{"formula": "CsTaBr3", "sg": "P63/mmc", "xc": "PBEsol", "formation energy [eV/atom]": -1.10}
{"formula": "PdRb2F3Cl", "sg": "Amm2, orthorhombic", "xc": "r²SCAN", "formation energy [eV/atom]": -2.20}
{"formula": "CdSiBr6", "sg": "R-3, rhombohedral", "xc": "HSE06", "remark": "doubtful: it includes the strain energy of another functional's geometry", "formation energy [eV/atom]": -0.72}
{"formula": "PbZnSi4N2", "sg": "P-6m2, hexagonal", "xc": "r2SCAN+rVV10", "formation energy [eV/atom]": 0.17}
{"formula": "ZnPt2Si2", "sg": "C2/m, monoclinic", "xc": "vdW-DF2", "formation energy [eV/atom]": -0.36}
{"formula": "PtInSi", "sg": "Pnma, orthorhombic", "xc": "LDA", "remark": "doubtful: it includes the strain energy of another functional's geometry", "formation energy [eV/atom]": -0.34}
{"formula": "Pu2Rh2In", "sg": "P4/mbm", "xc": "r²SCAN", "formation energy [eV/atom]": -0.69}
{"formula": "RbHgNO3Cl2", "sg": "P63/mmc", "xc": "LAK", "remark": "doubtful: it includes the strain energy of another functional's geometry", "formation energy [eV/atom]": -0.97}
{"formula": "Al5Cu2NiAg2", "sg": "Cm, monoclinic", "xc": "vdW-DF2", "remark": "doubtful: it includes the strain energy of another functional's geometry", "formation energy [eV/atom]": -0.15}
{"formula": "MgZr3As", "sg": "Pm-3m", "xc": "PBEsol", "formation energy [eV/atom]": -0.05}
{"formula": "Co3Pt4Cu5", "sg": "P3m1", "xc": "PBEsol", "formation energy [eV/atom]": 0.05}
{"formula": "LaY3Ag2", "sg": "P4/mmm", "xc": "BEEF-vdW", "formation energy [eV/atom]": -0.19}